According to HSE06, the point defect P_Ga in luzonite Ga3AlAs4 (space group #215) (an ordered alloy, with the pure elements as reservoirs) (remark: not checked against measurements) has a defect formation enthalpy with the Fermi energy at midgap of 2.76 eV, a favored charge state for the Fermi level at the gap center of 1 e, a formation energy at the VBM for charge state +2 of 1.18 eV, a formation energy at the VBM for charge state +1 of 1.93 eV, a formation energy at the VBM for charge state 0 of 3.00 eV and a formation energy at the VBM for charge state -1 of 4.57 eV.
At the HISS level, the point defect Cr_Ge in argutite (germanium oxide) (net spin 1 μB at charge +1 and 2 μB at charge 0) (remark: a lower electronic state was found; such values missed their lab check) shows a photon energy of vertical emission on electron capture at charge +1, if radiative of 3.96 eV and a vertical absorption energy for exciting a valence band electron to the defect at charge +1 of 1.07 eV.
According to HSE06, the point defect Zn_Mg in magnesia (charge +1, spin 1/2, about D2h symmetry, nucleus: Mg with 6 O at 2.06 to 2.23 Å, 2.23 Å from the atom with the most spin, mean of 2 alike) has a ²⁵Mg quadrupolar coupling constant CQ of 5.24 MHz, an asymmetry parameter of the electric-field-gradient (EFG) tensor of 0.04, a Voronoi atomic spin population ρ of 0.003 electrons, a s-orbital spin population in the atom's PAW sphere of -0.001 electrons and an integrated d spin density inside the atomic PAW sphere of 0.001 electrons.
According to r2SCAN+rVV10, a T-phase (P4mm) BaTiO3 (001) layer between two grounded Pt (001) contacts (17 cation planes thick, ending in BaO, fcc Pt strained to fit the film, abrupt single-domain model, with Sr in place of all the outermost cations at its top interface, polarized away from the top interface) (remark: the same calculation in HSE06 missed its lab check) has an electron Schottky barrier height with polarization pointing away from the interface of 0.89 eV, an electron Schottky barrier height with polarization pointing toward the interface of 1.16 eV, a Schottky barrier for holes ΦBp (P away from the contact) of 1.34 eV and a hole Schottky barrier height with polarization pointing toward the interface of 1.07 eV.
At the HSE06 (relaxed in HSE06) + transition-state theory with r2SCAN prefactors level, interstitial H in amorphous InGaZnO4 (cooled at 270 K/ps) (remark: a learned potential made the glass; the activation energy is too high, to judge by measurements) shows a standard deviation over samples of the activation energy of the defect's diffusivity at charge +1, 100 to 400 °C of 0.24 eV.
According to r2SCAN+rVV10, the etch step (*O)SiF(CH3)2 + HCl(g) → *OH + SiClF(CH3)2(g) (HCl breaking the last Si-O back bond) on α-cristobalite SiO2(101) slab terminated by 4.9 single Si–OH groups per nm² of surface (1.63 nm² cell) (remark: this method missed its lab check on barriers) has an activation energy from the adsorbed state of 1.20 eV, an ETS (relative to separated reactants) of 0.80 eV and a reverse barrier height measured from the adsorbed product state of 0.87 eV.
According to G0W0@ωB97X-D3(BJ)//ωB97X-D3(BJ), gaseous SnCl2(NH2)2 (name: diamidodichlorotin) (remark: not checked against measurements) has a binding energy of occupied level 2 counted down from the HOMO, degenerate levels counted once of 11.9 eV, a binding energy of occupied level 3 counted down from the HOMO, degenerate levels counted once of 12.1 eV, a binding energy of occupied level 4 counted down from the HOMO, degenerate levels counted once of 12.1 eV, a binding energy of occupied level 5 counted down from the HOMO, degenerate levels counted once of 13.3 eV, a binding energy of occupied level 6 counted down from the HOMO, degenerate levels counted once of 13.9 eV and a binding energy of occupied level 7 counted down from the HOMO, degenerate levels counted once of 14.0 eV.
At the DD-PBE0 on HSE06 geometries level, O_i–Ga_Si in 4H-silicon carbide (4H polytype, charge 0, spin 1/2, on the quasi-cubic site of Si, about Cs symmetry, nucleus: C with 3 Si at 1.86 to 1.88 Å and 1 Ga at 1.96 Å, 3.11 Å from the atom with the most spin) shows a carbon-13 contact hyperfine coupling of 27.8 MHz, a b(¹³C) (where A∥ = a + 2b) of 5.00 MHz and a Voronoi atomic spin population ρ of 0.049 electrons.